Calculated properties

r2SCAN+U run on Fe₃₈O₃₉ in P-1, no. 2 finished: calculated band gap = 1.15 eV
r2SCAN run on PtAg2 in P-3m1 finished: density = 13.94 g/cm³, energy above competing phases = 0 meV/atom, cohesive energy = 3.86 eV/atom, states at Fermi level = 0.35 per eV per atom
diffusion Monte Carlo on cohesion (with LDA's fixed nodes, against r2SCAN) run on MgZr(BO₃)₂ in R-3, no. 148 finished: correction by diffusion Monte Carlo to the cohesive energy = 0.02 eV per atom
r2SCAN run on HfZn₃ in Pm-3m, no. 221, (111)-oriented surface finished: surface energy = 1.59 J/m2
r2SCAN run on K₂NaH₂IO₆·4H₂O in P-1, no. 2 finished: density = 2.69 g/cm³, energy above competing phases = -22 meV/atom, cohesive energy = 3.47 eV/atom
HSE06 run on Mg₃TeO₆ in R-3, no. 148 finished: calculated least direct gap = 5.34 eV
HSE06 run on HfWO₄ in C2/m, no. 12 finished: calculated least direct gap = 1.54 eV
r2SCAN run on BiMgO₃ in R3, no. 146 finished: density = 7.41 g/cm³, energy above competing phases = 76 meV/atom, cohesive energy = 4.28 eV/atom
r2SCAN run on LiAgO₂ in P2₁/c, no. 14, (100)-oriented surface finished: surface energy = 0.92 J/m2
r2SCAN run on BaSr2Ti2O7 in I4/mmm finished: net moment = 0.00 μB/atom
r2SCAN+DMFT at 600 K with a fixed double counting run on NdCo₂Ga₅ in Immm, no. 71 (remark: 4f levels left out) finished: magnetic ions' share of the states at the poorer edge of the gap by DMFT, taken as 0 if there is no gap or a wide band sets it = 0.00 %
r2SCAN+rVV10 run on AgCd₂InSe₄ in I-42m, no. 121 finished: volume = 28.0 Å³/atom